Calculated properties

r²SCAN gives Rb2Te3(101) surface (space group Pnma, no. 62) a surface energy of 0.16 J/m2. r²SCAN gives alpha-boric oxide(10-10) surface a surface energy of 0.63 J/m2. In the lab, B2O3 (phase not stated) shows a mean surface energy of 0.096 J/m² (solid). r2SCAN+U gives Fe4MnZnO8(310) surface (space group F-43m, no. 216) a surface energy of 1.40 J/m2. r²SCAN predicts that HfCs2O3(110) surface (space group Cmcm, no. 63) has a surface energy of 0.33 J/m2. r²SCAN predicts that lithium trivanadate(10-3) surface (space group P2_1/m, no. 11) has a surface energy of 0.43 J/m2. r²SCAN gives antifluorite disodium oxide(110) surface a surface energy of 0.60 J/m2. r2SCAN+rVV10 gives In3Se2(0001) surface (space group R-3m, no. 166) a surface energy of 0.32 J/m2. r²SCAN predicts that GaNaGe2O6(100) surface (space group C2/c, no. 15) has a surface energy of 0.94 J/m2. r2SCAN+rVV10 gives MgBi4Te7(10-14) surface (space group P-3m1, no. 164) a surface energy of 0.45 J/m2. r2SCAN+rVV10 gives ScHo3O6(0001) surface (space group R-3, no. 148) (remark: perhaps lowered by a distortion) a surface energy of 1.66 J/m2. r²SCAN predicts that Al2Cu5Pd(103) surface (space group P4/mmm, no. 123) has a surface energy of 1.59 J/m2. r²SCAN gives the (111) surface of LaHfPd6 (space group Fm-3m) a surface energy of 1.51 J/m2. r2SCAN+rVV10 gives the (010) surface of Ag2HgSiTe3Se (space group Cm) a surface energy of 0.44 J/m2. r2SCAN+rVV10 gives monoclinic barium magnesium disilicate(110) surface a surface energy of 0.91 J/m2. r²SCAN predicts that Re5MoTi4(201) surface (space group P4/mmm, no. 123) has a surface energy of 3.36 J/m2. r²SCAN gives Mo4VSi3(211) surface (space group I4/mcm, no. 140) a surface energy of 2.54 J/m2. r²SCAN predicts that the (131) surface of TiVB3 (space group Cmcm) has a surface energy of 3.27 J/m2. r²SCAN gives BeCu2SiTe4(101) surface (space group I-42m, no. 121) a surface energy of 0.39 J/m2. r²SCAN gives Hf8C5(0001) surface (space group R-3m, no. 166) a surface energy of 2.45 J/m2. r²SCAN predicts that GaNi4Y2Si3(103) surface (space group P-4m2, no. 115) (non-spin-polarized) has a surface energy of 1.70 J/m2. r²SCAN gives LaCa2NaF8(112) surface (space group I4/mmm, no. 139) a surface energy of 0.47 J/m2. r²SCAN gives V2GdO4(100) surface (space group Pnma, no. 62) a surface energy of 1.61 J/m2. r²SCAN predicts that CuSiON(121) surface (space group Pmc2_1, no. 26) (remark: may be polar) has a surface energy of 1.84 J/m2. r²SCAN gives Sn4Au4Ba3(114) surface (space group Immm, no. 71) a surface energy of 0.53 J/m2. r²SCAN gives CuBa2O2Cl(10-17) surface (space group R-3m, no. 166) a surface energy of 0.47 J/m2. r2SCAN+rVV10 gives the (111) surface of HfO2 (space group Pca21) a surface energy of 1.70 J/m2. r²SCAN predicts that GaHf3C(010) surface (space group Cmcm, no. 63) has a surface energy of 2.16 J/m2. r²SCAN predicts that PdHf2(001) surface (space group I4/mmm, no. 139) has a surface energy of 1.77 J/m2. r²SCAN predicts that Ga3Ra3N5(001) surface (space group C2/c, no. 15) (remark: may be polar) has a surface energy of 0.85 J/m2. r²SCAN gives InCu3Te4(111) surface (space group P-4m2, no. 115) a surface energy of 0.35 J/m2. r²SCAN gives the (20-1) surface of Mn3CoB4 (space group Pm) a surface energy of 2.61 J/m2. r²SCAN predicts that the (301) surface of Fe8Al (space group I4/mmm) has a surface energy of 2.36 J/m2.